Crystal, System, Functional, Remark, Stretching force constant between N and O (the nearest O among the neighbors of N and of its starting site) [eV/Å²], Stretching force constant between N and In (the nearest In among the neighbors of N and of its starting site) [eV/Å²], Stretching force constant between N and In (the 2nd nearest In among the neighbors of N and of its starting site) [eV/Å²], Stretching force constant between N and In (the 3rd nearest In among the neighbors of N and of its starting site) [eV/Å²], Stretching force constant between N and In (the 4th nearest In among the neighbors of N and of its starting site) [eV/Å²]
bixbyite indium sesquioxide, "N_O center, +3 charge state with 2 unpaired electrons, N displaced from the lattice site on relaxation", DFT (r2SCAN), "rough, as an atom is too loosely held to be harmonic", 50.5, 3.8, 0.6, 0.5, 0.1